DFT results

CeAlSi in I41md was studied in PBE, where its formation enthalpy equals -0.58 eV atom⁻¹.